{"formula": "substitutional defect In_S in an unsupported 2H-MoS₂ sheet one monolayer thick", "xc": "HSE06", "equilibrium charge state at midgap [e]": 0.00, "highest accessible stable charge state q [e]": 1, "most negative stable charge state [e]": -1}